DFT results

tetragonal zirconium silicate (110)/orthorhombic TlAgTe(001) stack
functional: r2SCAN+rVV10 with HSE06 band edges
valence-band edge of ZrSiO<sub>4</sub> above that of TlAgTe: -3.97 eV
conduction-band edge of ZrSiO<sub>4</sub> above that of TlAgTe: 1.64 eV

2D heterostructure gallium selenide/phosphorene
functional: r2SCAN+rVV10 with HSE06 band edges
conduction-band edge of GaSe above that of phosphorene: 0.441 eV

film of cubic Nb<sub>3</sub>Au(110) on cubic barium zirconate (110)
functional: r2SCAN+rVV10 with HSE06 band edges
remark: this method failed a lab check: a barrier's change between two metals on one substrate
n-type Schottky barrier: 0.436 eV
p-type Schottky barrier: 4.24 eV

BiGeTe<sub>3</sub> (No. 148)
functional: DFT-HSE06
computed smallest direct gap: 0.89 eV

Fm-3m CsH(110) on P31c Si3N4(10-10)
functional: r2SCAN+rVV10 with HSE06 band edges
valence-band edge of CsH above that of Si<sub>3</sub>N<sub>4</sub>: -0.158 eV
conduction-band edge of CsH above that of Si<sub>3</sub>N<sub>4</sub>: -3.08 eV

hexagonal trititanium aluminide (0001) with a cubic diiridium phosphide (111) overlayer
functional: r2SCAN+rVV10
ideal work of separation (W<sub>sep</sub>): 4.63 J m⁻²
shortest film–substrate distance: 2.37 Å
ΔΦ (Ir<sub>2</sub>P relative to Ti<sub>3</sub>Al): 0.616 eV

monoclinic arsenic trisulfide (010) with a hexagonal carbon(0001) overlayer
functional: r2SCAN+rVV10
shortest film–substrate distance: 3.30 Å
interface dipole: -0.174 eV

cubic cadmium telluride (110) with a cubic PdCu<sub>3</sub>(110) overlayer
functional: r2SCAN+rVV10
remark: this method failed a lab check: work of separation
ideal work of separation (W<sub>sep</sub>): 1.68 J m⁻²

Al0.1875Ga0.8125N/Al0.9375Ga0.0625N on Al0.1875Ga0.8125N(0001)
functional: HSE06 + SOC
conduction-band edge of Al<sub>0.9375</sub>Ga<sub>0.0625</sub>N above that of Al<sub>0.1875</sub>Ga<sub>0.8125</sub>N: 1.02 eV
computed band gap E<sub>g</sub> of Al<sub>0.1875</sub>Ga<sub>0.8125</sub>N: 3.60 eV
computed band gap E<sub>g</sub> of Al<sub>0.9375</sub>Ga<sub>0.0625</sub>N: 5.03 eV

P-4m2 InGaP2(112) [zincblende (110)] on Pm-3m TlBr(110)
functional: r2SCAN+rVV10 with HSE06 band edges
valence-band edge of InGaP<sub>2</sub> above that of TlBr: 1.18 eV
conduction-band edge of InGaP<sub>2</sub> above that of TlBr: 1.11 eV

(Ge,Zr)O<sub>x</sub>-inserted amorphous SiO<sub>2</sub>/HfO<sub>2</sub> (inserted cations: 75% Ge, 25% Zr)
functional: DFT-r2SCAN
remark: a learned potential made the glass
change in thickness on adding the layer: 2.74 Å
energy difference ΔE per cation relative to the parent oxide crystal: 0.400 eV

F-43m GaP(100) on P42/nmc ZrO2(100)
functional: r2SCAN+rVV10 with HSE06 band edges
valence-band edge of GaP above that of ZrO<sub>2</sub>: 3.46 eV
conduction-band edge of GaP above that of ZrO<sub>2</sub>: -0.0241 eV

P6/mmm YbSi2(11-21) on P-4m2 Ga2AsP(100) [zincblende (110)], fit 2
functional: r2SCAN+rVV10 with HSE06 band edges
remark: this method failed a lab check: a barrier's change between two metals on one substrate
n-type Schottky barrier: 0.987 eV
p-type Schottky barrier: 0.773 eV

hexagonal yttrium indium oxide (10-10) with a cubic palladium(100) overlayer
functional: r2SCAN+rVV10
shortest film–substrate distance: 2.07 Å
interface dipole: 1.13 eV

LuPt on amorphous HfO2
functional: r2SCAN with HSE06 band edges
remark: a learned potential made the glass; doubtful
p-type Schottky barrier: 4.33 eV

cubic lead telluride (100) with a cubic ScAuSn(100) overlayer
functional: r2SCAN+rVV10
ideal work of separation (W<sub>sep</sub>): 1.32 J m⁻²
shortest film–substrate distance: 2.94 Å
interface dipole: 0.365 eV

tetragonal Ba<sub>2</sub>OTe(001) with a rhombohedral Zr<sub>3</sub>O(10-11) overlayer
functional: r2SCAN+rVV10
shortest film–substrate distance: 2.90 Å
interface dipole: 1.08 eV

monoclinic magnesium metavanadate (201)/hexagonal potassium antimonide (0001) stack
functional: r2SCAN+rVV10 with HSE06 band edges
valence-band edge of MgV<sub>2</sub>O<sub>6</sub> above that of K<sub>3</sub>Sb: -3.34 eV
conduction-band edge of MgV<sub>2</sub>O<sub>6</sub> above that of K<sub>3</sub>Sb: -0.231 eV

cubic hafnium oxide (110) with a cubic niobium-tin(110) overlayer, fit 2
functional: r2SCAN+rVV10
shortest film–substrate distance: 2.19 Å
interface dipole: 1.45 eV

cubic copper(111) with a cubic holmium monosulfide (100) overlayer, fit 4
functional: r2SCAN+rVV10
ideal work of separation (W<sub>sep</sub>): 1.92 J m⁻²
shortest film–substrate distance: 2.63 Å
ΔΦ (HoS relative to Cu): -2.52 eV

Fd-3m LaRu2(100) on Pnma SrNbO3(010)
functional: r2SCAN+rVV10
ideal work of separation (W<sub>sep</sub>): 2.90 J m⁻²
shortest film–substrate distance: 2.14 Å
ΔΦ (LaRu<sub>2</sub> relative to SrNbO<sub>3</sub>): 1.78 eV

cubic cuprous oxide (111) with an orthorhombic zinc silicon nitride (100) overlayer
functional: r2SCAN+rVV10
ideal work of separation (W<sub>sep</sub>): 2.33 J m⁻²
shortest film–substrate distance: 1.69 Å
interface dipole: 0.298 eV

monoclinic Zn<sub>3</sub>Mo<sub>2</sub>O<sub>9</sub>(001)/tetragonal Ba<sub>4</sub>Sb<sub>2</sub>O(001) stack
functional: r2SCAN+rVV10 with HSE06 band edges
valence-band edge of Zn<sub>3</sub>Mo<sub>2</sub>O<sub>9</sub> above that of Ba<sub>4</sub>Sb<sub>2</sub>O: -4.13 eV
conduction-band edge of Zn<sub>3</sub>Mo<sub>2</sub>O<sub>9</sub> above that of Ba<sub>4</sub>Sb<sub>2</sub>O: -0.681 eV

tetragonal tantalum dioxide (110) with a tetragonal Hf<sub>3</sub>Si<sub>2</sub>(100) overlayer
functional: r2SCAN+rVV10
ideal work of separation (W<sub>sep</sub>): 3.30 J m⁻²
shortest film–substrate distance: 2.09 Å
ΔΦ (Hf<sub>3</sub>Si<sub>2</sub> relative to TaO<sub>2</sub>): -0.286 eV

silver(001) on wolframite-type zinc tungstate (010)
functional: r2SCAN+rVV10
remark: this method failed a lab check: a work of adhesion's change between two substrates
separation work: 0.680 J m⁻²
adhesion energy W<sub>ad</sub> (capped at twice the metal's surface energy): 0.684 J m⁻²
angle of contact: 118 °

(V,Y)O<sub>x</sub>-inserted amorphous SiO<sub>2</sub>/HfO<sub>2</sub> (inserted cations: 50% V, 50% Y)
functional: DFT-r2SCAN
remark: a learned potential made the glass
change in thickness on adding the layer: 3.12 Å
energy difference ΔE per cation relative to the parent oxide crystal: -0.210 eV

V on Ga2AsSb(110)
functional: r2SCAN with HSE06 band edges
remark: this method failed a lab check: a barrier's change between two contacts on one III–V crystal; this method failed a lab check: a barrier's change between two nitrides or other such compounds on Si or Ge
n-type Schottky barrier: 0.0281 eV
p-type Schottky barrier: 0.384 eV

2D heterostructure Sb<sub>2</sub>Te<sub>2</sub>Se/gallium selenide
functional: r2SCAN+rVV10
binding energy per unit area: 13.4 meV/Å^2
van der Waals gap: 3.62 Å
interface dipole: 0.0344 eV

lanthanum aluminate–strontium titanate heterointerface (substrate: NaTa<sub>0.75</sub>Nb<sub>0.25</sub>O<sub>3</sub>(001))
functional: a dielectric-dependent hybrid + SOC
remark: this method failed a lab check: barrier for electrons
conduction-band edge of SrTiO<sub>3</sub> above that of LaAlO<sub>3</sub>: -1.74 eV

tetragonal barium titanate (100) with a cubic zinc sulfide (110) overlayer
functional: r2SCAN+rVV10
ideal work of separation (W<sub>sep</sub>): 0.707 J m⁻²
shortest film–substrate distance: 2.08 Å
interface dipole: 0.627 eV

GaSb/In0.8125Al0.0625Ga0.125As on InAs(001)
functional: HSE06 + SOC
conduction-band edge of In<sub>0.8125</sub>Al<sub>0.0625</sub>Ga<sub>0.125</sub>As above that of GaSb: -0.829 eV
valence-band edge of GaSb above that of In<sub>0.8125</sub>Al<sub>0.0625</sub>Ga<sub>0.125</sub>As: 0.579 eV
computed band gap E<sub>g</sub> of GaSb: 0.610 eV
computed band gap E<sub>g</sub> of In<sub>0.8125</sub>Al<sub>0.0625</sub>Ga<sub>0.125</sub>As: 0.360 eV

I-4 Ni3P(101) on Pbcn AlTaO4(010)
functional: r2SCAN+rVV10 with HSE06 band edges
remark: this method failed a lab check: a barrier's change between two metals on one substrate
n-type Schottky barrier: 1.45 eV
p-type Schottky barrier: 3.53 eV